Computed values

α-C4CoN6, (010) slab, top layer N, then 2 C, from the bulk band edges by r2SCAN -> electron affinity 5.05 eV
rock-salt MgS, (210) slab, top layer half a layer of MgS, then MgS, from the bulk band edges by HSE06 -> electron affinity 2.26 eV
double perovskite BiNdO6Sr2, (001) slab, top layer O, then 2 Sr, from the bulk band edges by HSE06 (remark: 4f levels left out) -> electron affinity 1.86 eV
Ca2Ta2O7 (C2/m), (021) surface, ending in O over O, from the bulk band edges by HSE06 -> electron affinity 2.50 eV
CaHfS3 (Pnma), (010) surface, ending in CaS over S, from the bulk band edges by r2SCAN -> electron affinity 3.08 eV
AlO6SbSr2 (Fm-3m, No. 225), (111) slab, top layer half a layer of Al, then SrO3, from the bulk band edges by HSE06 -> electron affinity 1.33 eV
GdBiO4 (gadolinium bismuth oxide) (C2/c, No. 15), (010) slab, top layer 2 O, then Gd, from the bulk band edges by r2SCAN -> electron affinity 6.58 eV
Ba2CePtO6 (barium cerium platinum oxide) (Fm-3m, No. 225), (100) slab, top layer CePtO4, then O, from the bulk band edges by r2SCAN -> electron affinity 2.99 eV
Cd3S2Te (Fdd2, No. 43), (010) slab, top layer S, then Cd2Te, from the bulk band edges by HSE06 -> electron affinity 4.54 eV
Cu2InO4 (I41/a), (211) surface, ending in O over O and InO, from the bulk band edges by r2SCAN -> electron affinity 5.42 eV
MgTe (magnesium telluride) (P4_2/mnm, No. 136), (110) slab, top layer half a layer of Mg2Te2, then Mg, from the bulk band edges by HSE06 -> electron affinity 3.36 eV
Ga2S3 (gallium sulfide) (Imm2, No. 44), (100) slab, top layer Ga2S3, then Ga2S3, from the bulk band edges by r2SCAN -> electron affinity 4.14 eV
Mn2O6SbV (P2_1/c, No. 14), (10-1) slab, top layer half a layer of O, then half a layer of O and O, from the bulk band edges by HSE06 -> electron affinity 3.79 eV
Ge7Si25 (P1, No. 1), (001) slab, top layer GeSi3, then Ge2Si2, GeSi3 and GeSi3, from the bulk band edges by HSE06 -> electron affinity 4.08 eV
YCu2O4 (yttrium copper oxide) (C2/c, No. 15), (110) slab, top layer half a layer of Cu, then YO, from the bulk band edges by r2SCAN -> electron affinity 5.01 eV
Pb3SnTe4 (Pm-3m), (210) surface, ending in half a plane of Pb2Te2 over PbSnTe2, from the bulk band edges by r²SCAN+rVV10 -> electron affinity 3.88 eV